Computed values

- aqueous reaction HF + C6H5F3Si (SMILES F[Si](F)(F)c1ccccc1) → SiF4 + C6H6 (SMILES c1ccccc1), pure water as a continuum only, non-dissociated solutes at 1 mol/L: LC-ωPBE-D3(BJ)/SMD//B3LYP-D4 (remark: checked against only a few measurements; the continuum hydrates HF too weakly) Gibbs free energy change for the reaction at 25 °C -104.5 kJ/mol
- the aqueous reaction Si(NH2)3(NHSi(OH)3) + H3PO4 → Si(NH2)4 + Si(OH)3(OP(O)(OH)2), undissociated molecules at 1 mol/L in pure water, no explicit solvent: LC-ωPBE-D3(BJ)/SMD//B3LYP-D4 (remark: checked against only a few measurements) Gibbs free energy change for the reaction at 25 °C -20.7 kJ/mol
- the aqueous reaction HF + H16GeSi9 (SMILES [SiH2]1[SiH]2[SiH2][SiH]3[SiH2][SiH]1[SiH2][GeH]([SiH2]2)[SiH2]3) → H17FGeSi9 (SMILES F[SiH2][SiH]1[SiH2][SiH]2[SiH2][GeH2][SiH2][SiH]([SiH2]1)[SiH2]2), undissociated molecules at 1 mol/L in pure water, no explicit solvent: ωB97M-V/C-PCM//B3LYP-D4 (remark: checked against only a few measurements) Gibbs free energy change for the reaction at 25 °C -43.5 kJ/mol
- H₂O₂ + In(OH)₂(OInF₂(H₂O))(H₂O) = InF₂(OOH)(H₂O) + In(OH)₃(H₂O) (aqueous, left to right), pure water as a continuum only, non-dissociated solutes at 1 mol/L: DLPNO-CCSD(T)/CBS//B3LYP-D4 plus ωB97M-V/SMD solvation (remark: checked against only a few measurements) Gibbs free energy change for the reaction at 25 °C 53.4 kJ/mol
- reaction HF + Cd(OH)(SH)(H₂O)₂ → H₂S + CdF(OH)(H₂O)₂ in aqueous solution, pure water as a continuum only, non-dissociated solutes at 1 mol/L: r²SCAN-D4/SMD//B3LYP-D4 (remark: checked against only a few measurements; the continuum hydrates HF too weakly) Gibbs free energy change for the reaction at 25 °C 24.7 kJ/mol
- reaction Si(NH₂)₃(NHSiH₃) + H₂O₂ → NH₃ + Si(NH₂)₂(OOH)(NHSiH₃) in aqueous solution, pure water as a continuum only, non-dissociated solutes at 1 mol/L: DLPNO-CCSD(T)/CBS//B3LYP-D4 plus ωB97M-V/SMD solvation (remark: checked against only a few measurements) Gibbs free energy change for the reaction at 25 °C -35.7 kJ/mol
- aqueous-phase reaction between SiF₂(OH)(CH₃) and H₃PO₄ giving SiF₂(OH)(OP(O)(OH)₂) and CH₄, pure water as a continuum only, non-dissociated solutes at 1 mol/L: LC-ωPBE-D3(BJ)/SMD//B3LYP-D4 (remark: checked against only a few measurements) Gibbs free energy change for the reaction at 25 °C -63.1 kJ/mol
- reaction HF + SiF(OH)(GeH₃)₂ → SiF₂(OH)(GeH₃) + GeH₄ in aqueous solution, pure water as a continuum only, non-dissociated solutes at 1 mol/L: DLPNO-CCSD(T)/CBS//B3LYP-D4 plus ωB97M-V/SMD solvation (remark: checked against only a few measurements; the continuum hydrates HF too weakly) Gibbs free energy change for the reaction at 25 °C -139.1 kJ/mol